Computed values

Compound & Space group & Theory & Kurtz–Perry effective second-harmonic generation coefficient dKP [pm/V] & Maximum SHG coefficient d for parallel pump and harmonic polarizations [pm/V] & Miller's rule coefficient Δ [pm/V] \\
\hline
BaZn3ScGaO7 & P63mc & r²SCAN & 1.50 & 2.63 & 0.059 \\